## HfN/HfO2(2.2 nm)/SiO2(0.7 nm) MOS structure whose oxygen plane contains 3 C
PBEsol rigid separation results
work of separation: 9.15 J/m²